Calculations on *CH$_{3}$CH(CH$_{3}$)O → *CH$_{3}$CHCH$_{3}$ + *O on the Si/Ti-terminated Ti$_{5}$Si$_{3}$(0001) facet with optB88-vdW//rev-vdW-DF2 (remark: the same calculation in rev-vdW-DF2 missed its lab check; the program warned about an electronic state) yield an activation energy from the adsorbed reactant of 0.67 eV.